First-principles data

SnGeSeTe [R3m], neutral Te-on-Sn antisite, 28-atom cell, from the pure elements | optB88-vdW (remark: doubtful: it includes the strain energy of another functional's geometry) | E_form: 1.96 eV
monoclinic ordered PbSe₀.₂₅Te₀.₇₅ [Pm], neutral Se_Te (site 2 of 3), 32-atom supercell, elemental reference states | DFT (LDA) (remark: doubtful: it includes the strain energy of another functional's geometry) | E_form: -0.10 eV
NiAuCu2Zn4 [R-3m], neutral Au-on-Ni antisite, 32-atom cell, from the pure elements | DFT (r2SCAN) | E_form: 0.03 eV
orthorhombic Ba-Ag compound Ba₅Ag₃ [Fmmm], neutral Va_Ag (site 1 of 3), barium-rich, 32 atoms/cell | hybrid DFT (HSE06) (remark: doubtful: it includes the strain energy of another functional's geometry) | E_form: 0.40 eV
rhombohedral LiReO₃ (lithium rhenium oxide) [R3c], neutral Re_Li, 40-atom supercell, elemental reference states | r2SCAN+SOC (remark: doubtful: it includes the strain energy of another functional's geometry) | E_form: 4.47 eV
triclinic Y-Ru-Al compound YRuAl₁₁ [P-1], neutral Va_Al (next to 12 Al, 1 Ru and 1 Y), 26-atom supercell, elemental reference states | r2SCAN+SOC (remark: doubtful: it includes the strain energy of another functional's geometry) | E_form: 0.85 eV
Nb4VC2N3 [P3m1], neutral Nb vacancy (site 4 of 4), 40-atom cell, from the pure elements | DFT (PBEsol) | E_form: 4.21 eV
tetragonal Sr-Ag-In-Sn compound SrAgIn₂Sn [I4mm], neutral Agᵢ, 25-atom supercell, elemental reference states | hybrid DFT (HSE06) (remark: doubtful: it includes the strain energy of another functional's geometry) | E_form: 1.59 eV
tetragonal Mn-Cu-Al compound MnCu₃Al₄ [P4/mmm], neutral Va_Cu (8-fold site), 32-atom supercell, elemental reference states | PET-OMat-S (machine-learned potential) | E_form: 0.51 eV
hexagonal Y-Ni-Pb compound Y₅NiPb₃ [P6₃/mcm], neutral Y_Pb, 36-atom supercell, elemental reference states | hybrid DFT (HSE06) (remark: doubtful: it includes the strain energy of another functional's geometry) | E_form: 2.70 eV
tetragonal Zr₂Pt₃NiSi₄ (zirconium platinum nickel silicide) [P-4m2], neutral Va_Si (site 2 of 3), 40-atom supercell, elemental reference states | r2SCAN+rVV10 | E_form: 1.91 eV
RbScF2Cl2 [P4/mmm], neutral Cl vacancy, 24-atom cell, from the pure elements | hybrid DFT (HSE06) (remark: doubtful: it includes the strain energy of another functional's geometry) | E_form: 4.41 eV